Calculated properties

monoclinic GaAl$_{5}$P$_{2}$As$_{4}$(010) (Cm), 12.0-Å-thick slab; RPBE; VBM depth below vacuum: 5.14 eV